First-principles data

HSE06 hybrid DFT predicts that a neutral interstitial oxygen atom (O<sub>i</sub>) in trigonal In<sub>2</sub>AlAs<sub>3</sub> (indium aluminum arsenide) (No. 164) (24-atom host supercell, chemical potentials taken from the elemental phases) (remark: doubtful: it includes the strain energy of another functional's geometry) has a defect formation enthalpy ΔH<sub>f</sub> of -1.90 eV.
HSE06 hybrid DFT predicts that neutral antisite aluminum on the arsenic sublattice (Al<sub>As</sub>) (next to 1 Al and 3 Ga) in triclinic Ga<sub>2</sub>Al<sub>2</sub>N<sub>3</sub>As (No. 1) (32-atom host supercell, chemical potentials taken from the elemental phases) (remark: doubtful: it includes the strain energy of another functional's geometry) has a defect formation enthalpy ΔH<sub>f</sub> of 2.86 eV.
r²SCAN+D3(BJ) gives a neutral Sr vacancy (10-fold site) in Sr2B2S5 (P1) (36-atom cell, from the pure elements) (remark: doubtful) a defect formation enthalpy ΔH<sub>f</sub> of 7.86 eV.
DFT (PBEsol) gives neutral antisite cadmium on the arsenic sublattice (Cd<sub>As</sub>) in tetragonal CdSnAs<sub>2</sub> (cadmium tin arsenide) (No. 115) (32-atom host supercell, chemical potentials taken from the elemental phases) (remark: doubtful) a defect formation enthalpy ΔH<sub>f</sub> of 1.10 eV.
r2SCAN meta-GGA predicts that a neutral silicon monovacancy (V<sub>Si</sub>) in tetragonal La<sub>2</sub>InSi<sub>2</sub> (lanthanum indium silicide) (No. 127) (30-atom host supercell, chemical potentials taken from the elemental phases) has a defect formation enthalpy ΔH<sub>f</sub> of 1.24 eV.
optB88-vdW gives a neutral interstitial boron atom (B<sub>i</sub>) in hexagonal Zr<sub>2</sub>PtGa<sub>3</sub> intermetallic (No. 194) (36-atom host supercell, chemical potentials taken from the elemental phases) (remark: doubtful: it includes the strain energy of another functional's geometry) a defect formation enthalpy ΔH<sub>f</sub> of 1.88 eV.
DFT-LDA predicts that a neutral strontium monovacancy (V<sub>Sr</sub>) (next to 4 Ba, 6 Ca and 2 Sr) in triclinic Ba<sub>3</sub>Sr<sub>3</sub>Ca<sub>8</sub> intermetallic (No. 2) (28-atom host supercell, chemical potentials taken from the elemental phases) (remark: doubtful: it includes the strain energy of another functional's geometry) has a defect formation enthalpy ΔH<sub>f</sub> of 1.49 eV.
TM gives a neutral yttrium monovacancy (V<sub>Y</sub>) (site 1 of 2) in tetragonal Y<sub>3</sub>Pd<sub>12</sub>Ag intermetallic (No. 123) (32-atom host supercell, chemical potentials taken from the elemental phases) (remark: doubtful: it includes the strain energy of another functional's geometry) a defect formation enthalpy ΔH<sub>f</sub> of 5.63 eV.